CaCuO2 [P4/mmm], +3% biaxial strain in the (100) plane, other dimensions held by GGA-PBEsol → density of states within about 0.2 eV of the Fermi level 0.183 states/eV per atom, mean Fermi velocity 6.541 10⁵ m/s, energy relative to the unstrained cell 16.17 meV/atom, mean in-plane stress, positive in tension 7.312 GPa
tetragonal Ni3TiZn2 [P4/mmm] by r²SCAN+SOC → density of states within about 0.2 eV of the Fermi level 0.610 states/eV per atom